Computed values

hydroxylated w-ZnO(0001) with a bridging OH coverage of 5.6 nm⁻², surface Zn atom (bonded to 3 O, and to O of the adsorbate; 1.4 Å below the adsorbate-free surface's top heavy atom; one of 3 alike) beside the adsorbed product of the step OH* + MeSO3H → O3SMe* + H2O, coverage 0.92 per nm² by r2SCAN on r2SCAN+rVV10 geometries (remark: the slab has an unscreened polarization field; the product may have lower forms) → Q$_{Bader}$ of Zn (ground state) 1.29 e, Bader charge on Zn in the core-hole state, including the charge of the hole 1.88 e, spread of initial-state Zn 2p3/2 binding-energy shifts over like sites (maximum minus minimum) 0.15 eV
clean surface of InGaZnO$_{4}$ in the amorphous phase, surface Zn atom (bonded to 3 O, and to O of the adsorbate; 1.5 Å below the adsorbate-free surface's top heavy atom) beside intact adsorbed AlMe2(OiPr), coverage 0.86 per nm² by r2SCAN on r2SCAN+rVV10 geometries (remark: one small patch, and a learned potential made the glass) → Q$_{Bader}$ of Zn (ground state) 1.32 e, Bader charge on Zn in the core-hole state, including the charge of the hole 1.91 e